When GaV₄AgC₂ in P6̄m2 is calculated with N12, the formation energy is -0.44 eV per atom.